| crystal | space group | system | method | result |
|---|---|---|---|---|
| HfSnS₄ | - | two-dimensional crystal, uniaxially strained by +1.5% along a shortest lattice vector | PET-MAD-S 1.6 (machine-learned potential) | energy relative to the unstrained cell 1.919 meV/atom; uniaxial stress, positive in tension 1.053 N/m |
| CuCd | #221 | (001) plane strained biaxially by +1.5% | PET-OMat-S (machine-learned potential) | energy relative to the unstrained cell 0.903 meV/atom; mean in-plane stress, positive in tension 0.634 GPa |